When LuTiN2 (P4/mmm, no. 123) is calculated with DFT-PBEsol, the mass per unit volume is 9.349 g/cc, the average distance from each atom to its closest neighbor is 2.223 Å, the mean nearest-neighbour (NN) distance of lutetium for a coordination number of 6 is 2.233 Å and the mean nearest-neighbour (NN) distance of titanium for a coordination number of 6 is 2.233 Å.
When ScAlN2 (P3m1) is calculated with DFT-PBEsol, the mass per unit volume is 3.396 g/cc, the average distance from each atom to its closest neighbor is 1.939 Å, the unit-cell parameter a is 3.326 Å, the unit cell dimension c is 5.102 Å and the Sc-site bond length averaged over the 4 nearest neighbours is 2.045 Å.